First-principles data

rhombohedral MgZnSn2O6 (R3), on the lattice of CdZnSn2O6 by DFT-PBE → average nearest-neighbor distance 2.072 Å, Mg-site bond length averaged over the 6 nearest neighbours 2.222 Å
CoBr2, sheet by DFT-PBE (remark: not the ground state) → density of states within about 0.2 eV of the Fermi energy 1.181 states/eV per atom, DOS spin polarization near E_F 66.61 %